Simulation summary

* rock-salt SnTe, +2% uniaxial deformation along [110]: HISS+SOC theoretical band gap 0.0 eV; vs observed: unstrained SnTe (rock-salt, Fm-3m): band gap 0.3 eV (0 K, direct)